First-principles data

When Al1 Fe1 O6 Y2 [Fm-3m] (5 GPa) is calculated with DFT (PBE), the magnetic moment is 0.10 μB per atom.
When cubic antiperovskite Fe3ZnC ((001) plane strained biaxially by +1.6%, remaining dimensions unchanged) is calculated with DFT (r2SCAN), the magnetic moment is 1.41 μB per atom.
We ran revTPSS on B1 Co1 Ni1 [Fmmm] and found that its magnetic moment is 0.24 μB per atom.
We ran vdW-DF on manganese telluride (MnTe) [P6_3/mmc] (2 GPa) and found that its magnetic moment is 0.00 μB per atom.
We ran DFT (PBE) on Mg2LuCo9 [P63/mmc] and found that its magnetic moment is 1.06 μB per atom.
We ran DFT (PBE) on MnSiSb2 [P3m1] and found that its magnetic moment is 0.83 μB per atom.
When YNi5 [P6/mmm] is calculated with rev-vdW-DF2, the magnetic moment is 0.22 μB per atom.
When a nanosheet of titanium tribromide (TiBr3) (uniaxial ε = +1.5% along the shortest lattice translation) is calculated with DFT (r2SCAN), the magnetic moment is 0.25 μB per atom.
When Cl1 Fe2 P1 [P4mm] (uniaxial ε_[110] = +2%, ε_⊥ = 0) is calculated with rev-vdW-DF2, the magnetic moment is 1.08 μB per atom.
We ran DFT (r2SCAN) on La2 Li1 O6 Ru1 [P2_1/c] (uniaxial strain ε = +1.5% along [010]) (remark: not the ground state) and found that its magnetic moment is 0.30 μB per atom.
When CoNiZnF6 [P42nm] is calculated with PBE+U, the magnetic moment is 0.11 μB per atom.
When Fe1 Na1 O6 Sn2 [C2/c] is calculated with DFT (PBEsol) (remark: not the ground state), the magnetic moment is 0.50 μB per atom.
We ran DFT (PBEsol) on Cd1 Cu2 O4 Sn1 [P-3m1] (-0.75% (0001) biaxial strain) and found that its magnetic moment is 0.07 μB per atom.
When vanadium dioxide(R) (uniaxial strain ε = -1.2% along [001]) is calculated with DFT (LDA), the magnetic moment is 0.29 μB per atom.
When Sr2MnFeO6 [P4/mmm] (-0.75% biaxial strain in the (001) plane) is calculated with DFT (PBE), the magnetic moment is 0.67 μB per atom.
We ran DFT (PBEsol) on Co4 Fe1 Ni1 [P3m1] (-0.5% (0001) biaxial strain) and found that its magnetic moment is 1.55 μB per atom.
When Cr1 Mn1 Se2 [Imm2] is calculated with DFT (LDA), the magnetic moment is 1.87 μB per atom.
When Fe1 Ni1 O2 [C2/m] (uniaxial strain ε = +0.5% along [010]) is calculated with DFT (PBEsol), the magnetic moment is 0.00 μB per atom.
When MnGeO4 [Cmmm] is calculated with revPBE, the magnetic moment is 0.00 μB per atom.
When S3 Te1 V1 W1 [P3m1] (same cell size and shape as WMoS3Te) is calculated with DFT (LDA), the magnetic moment is 0.01 μB per atom.
We ran hybrid DFT (HSE06) on S4 Sn1 V1 [P2/m] (remark: not the ground state) and found that its magnetic moment is 0.00 μB per atom.
We ran vdW-DF on Ag1 Cu1 Ge1 O3 [Pmm2] and found that its magnetic moment is 0.00 μB per atom.
When As2 Cd1 Fe1 Na2 [P-4m2] (ferromagnetic order) is calculated with DFT (r2SCAN), the magnetic moment is 0.65 μB per atom.
We ran rSCAN on rutile iron(II) fluoride ((001) plane strained biaxially by +2%, remaining dimensions unchanged) and found that its magnetic moment is 0.00 μB per atom. In experiments on FeF2 (amorphous), the saturation moment per atom is 1.3 μB (film, approximate; saturated at high field, below 21 K, magnetization).